First-principles data

According to r²SCAN, Hf₂TaCo (space group P4/mmm, no. 123) has a density of states at the Fermi energy of 0.78 per eV per atom.

At the r²SCAN level, VMnRuGa (space group F-43m, no. 216) shows a density of states at the Fermi energy of 0.42 per eV per atom.

According to r²SCAN, NbSn (space group P2₁3, no. 198) has a density of states at the Fermi energy of 0.41 per eV per atom.

According to r²SCAN, NbRh5In4 (space group P4/mmm) has a density of states at the Fermi energy of 0.55 per eV per atom.